DFT results

r2SCAN predicts that Y2CF2 [P63mc] (temperature: 300) has a lattice thermal conductivity along the most conductive direction at room temperature (BTE, r2SCAN) of 7.51 W/m-K, an isotopically pure average lattice thermal conductivity at room temperature (r2SCAN, BTE) of 5.70 W/m-K, a 4ph scattering rate Γ<sub>4ph</sub> normalised by the total rate for heat-carrying modes at room temperature (BTE with r2SCAN force constants) of 9.6 %, a r2SCAN BTE mean free path Λ<sub>50</sub> at 50% thermal conductivity accumulation at room temperature of 10.8 nm, an aa component of the lattice thermal conductivity tensor at room temperature (BTE with r2SCAN force constants) of 7.51 W/m-K and a b-axis lattice thermal conductivity at room temperature from the Boltzmann transport equation with r2SCAN of 7.51 W/m-K.
r2SCAN gives BeSe [P63mc] a lattice thermal conductivity along the most conductive direction at room temperature (BTE, r2SCAN) of 79.91 W/m-K and a κ<sub>L</sub>(isotopically pure)/κ<sub>L</sub>(natural) − 1 (r2SCAN, 300 K) of 124.8 %.